Crystal	Symmetry	System	Theory	Calculated band gap [eV]
BeCdSe<sub>2</sub>	No. 115	-	GW (G0W0 from r2SCAN)	2.75
Cd5SSe3Te	R3m	-	WC	0.00
Sr<sub>2</sub>GeSiN<sub>4</sub>	No. 82	on the lattice of Ca2GeSiN4	HSE06	5.05
RbZnAs	P63/mmc	on the lattice of KZnAs	r2SCANh	1.53